HISS gives a bromine dopant on an oxygen site in corundum (Al2O3) (total magnetic moment 0 μB for q = +5 and 1 μB for q = +4) (remark: it has rearranged away from the named sites; one charge is never the lowest (negative U); an unsure charge correction) a mass-weighted displacement ΔQ between charge states +5 and +4 of 3.03 amu^½ Å and a largest atomic displacement between the +5 and +4 charge states of 0.28 Å.
DD-r²SCAN gives a complex of a carbon dopant on an oxygen site and a nitrogen dopant on an oxygen site in monoclinic ZrHfO4 (Pc, #7) (ordered phase of the alloy, minimum-energy defect configuration at each q) (remark: the supercell may bias an open shell's anisotropy; not checked against measurements) a dE_f/dε for biaxial strain in the (001) plane, tension positive, q = 0 of -335 meV/% and a ∂E_form/∂ε for [100] uniaxial loading with free lateral relaxation, tensile strain positive, charge 0 of -129 meV/%.
r2SCAN meta-GGA gives an O vacancy holding one H in amorphous In-Ga-Zn oxide (In:Ga:Zn = 3:1:1) (charge -1, with H bonded to Zn at 1.76 Å, In at 1.91 Å, In at 2.01 Å, and 2.49 Å from the nearest O) (remark: a learned potential made the glass; this method's wavenumbers just missed their lab check) a highest harmonic wavenumber of H of 1364 cm⁻¹ and a H Bader charge of -0.47 e.
r²SCAN+rVV10 gives the reaction Ru(dmbd)(CO)3 → Ru(dmbd)(CO)2* + CO* (Ru(dmbd)(CO)3 = tricarbonyl(2,3-dimethylbutadiene)ruthenium) at a full inhibitor layer of butylphosphonic acid (bound by BuPO3H2 → PC4H10O3* + ½ H2; 5.7 per nm²) on clean ruthenium (0001) surface (in-plane cell area 1.57 nm²) (remark: not checked against measurements; a surface atom is drawn up, over an unknown barrier; includes a rearrangement of the surface; other bonds change too; the reference layer relaxed to a lower form; the top may be a constrained point on the way into the layer) an ETS relative to the separated reactants of 5.79 eV.
ωB97M-V/SMD//B3LYP-D4 gives TS3 of the aqueous Si(NH2)3-NHSi(NH2)3 + HF2⁻ reaction (Si–N cleavage, cluster model of SiN_x) (3 further explicit waters, etchant at 1 mol/L, associative path; at this point: H transfer) a Si–N(leaving group) Wiberg bond index of 0.50, a q_IAO(central Si) of 1.75 e and an IAO charge q(N) of the leaving atom of -0.97 e.
r2SCAN meta-GGA predicts that interstitial C at the Σ11 (113)[1-10] symmetric tilt grain boundary in fluorite CoSi2 (areal solute density 2.13 atoms/nm²) has a shortest C–Si interatomic distance of 1.88 Å, a shortest C–Co interatomic distance of 2.09 Å and a GB expansion along the plane normal, referenced to the clean GB of 0.12 Å.
BEEF-vdW on rescaled rev-vdW-DF2 geometries predicts that one Zn atom replacing one Si atom 1.9 Å under the Si-terminated (011) face of PtSi (indexed with b < a < c) (remark: the same calculation in rev-vdW-DF2 missed its lab check on pure metals) has a Zn_Si defect formation energy with chemical potentials from solid Zn and solid Si of 0.28 eV and a segregation energy E_seg with respect to the same type of site at a depth of 5.1 Å (negative if this site is favoured) of 0.42 eV.
HSE06 at r²SCAN's lattice predicts that C on Si's site next to interstitial H in beta-Si3N4 (P63/m) (charge -1, Cs symmetry, local vibrational mode: the highest of 4 found about its light atoms, mainly a stretch of C-H) (remark: the defect has a further local mode, which wasn't calculated) has a harmonic vibrational frequency of 3060 cm⁻¹.